Compound  Symmetry  System  Functional  DOS within ~0.4 eV of EF [states/eV per atom]
ScZr4In  No. 12  Hf replacing Sc (HfSc), 1 of 6 replaced  r²SCAN  1.088